Task: estimate the DFT-LDA result for the (10-10) surface of Y2ScGa6 (space group P6/mmm) (12.7 Å film).
Answer: work function 4.33 eV

Task: estimate the GGA-PBEsol result for a slab model of the (110) surface of Ni₂AgSi (about 8 Å thick (on the ordered crystal's own axes), with Au for the outermost Ag).
Answer: work function 4.89 eV

Task: estimate the GGA-PBEsol result for the (100) surface of CaPtGeSi2 (space group I4mm) (8.5 Å film).
Answer: work function 4.29 eV

Q: What does HSE give for the TiVAs (100) surface (space group P4/nmm) (8.9 Å film)?
A: The work function is 3.88 eV.

Q: What does r²SCAN give for the (010) surface of W2MoVO8 (space group Cmmm) (10.2 Å film) (remark: doubtful)?
A: The work function is 4.72 eV.

Task: estimate the HSE result for a slab model of the (112̄0) surface of InGa₄Bi (about 7 Å thick).
Answer: work function 4.03 eV

Q: What does r²SCAN give for the (100) surface of Sr8Ag (space group I4/mmm) (13.7 Å film)?
A: The work function is 2.57 eV.

Q: What does r2SCAN+SOC give for the SrAuBi₂ (100) surface (space group P4/nmm) (7.1 Å film)?
A: The work function is 3.30 eV.

Task: estimate the optB88-vdW result for the La₉Ga₄ (101) surface (space group I4/m) (9.3 Å film).
Answer: work function 2.76 eV

Q: What does r²SCAN give for the Pt₅Al (110) surface (space group P4/mmm) (9.8 Å film)?
A: The work function is 5.35 eV.

Task: estimate the GGA-PBEsol result for the Zr₅Cu₂Al (100) surface (space group I4/mmm) (4.3 Å film).
Answer: work function 3.61 eV

Task: estimate the GGA-PBEsol result for the pyrite platinum pernitride (001) surface (7.2 Å film).
Answer: work function 5.07 eV